Simulation summary

interstitial K atom in hydrogenated amorphous carbon (a-C:H) containing 36 at.% H, charge state 0, averaged over cells by DFT (r2SCAN) (remark: the glass is a bond-switching model; charge or spin leaves the guest in some cells; an electronic state is unsure) => Bader charge of K in the initial state of the migration 0.84 e, total spin magnetic moment at the initial NEB endpoint 1 μ_B, distance from K to its nearest atom at the start of migration 2.62 angstrom, E_strain(IS) of the amorphous host, migration -0.03 eV
K/GaS monolayer with one upper-face S monovacancy (one K atom, no substrate), adsorbed state for incidence from below by r²SCAN+rVV10 => electrons lost by K according to Bader charge analysis 0.90 e, Hirshfeld moment on K 0.00 μ_B, net spin moment 1 μ_B, shortest K–S interatomic distance 3.10 angstrom
K adatom on a free-standing 1H-WSe2 monolayer with two neighbouring V_Se2 column vacancies, top and bottom Se missing in each, at its landing site by r²SCAN+rVV10 => electrons lost by K according to Bader charge analysis 0.87 e, Hirshfeld moment on K 0.00 μ_B, net spin moment 1 μ_B, shortest K–Se interatomic distance 3.45 angstrom, shortest K–W interatomic distance 3.67 angstrom
an extra K atom in amorphous silicon oxycarbide with 9% C and no H, charge +1, mean over cells' lowest sites by DFT (r2SCAN) (remark: the glass is a bond-switching model) => electrons lost by K according to Bader charge analysis 0.93 e, net spin moment 0 μ_B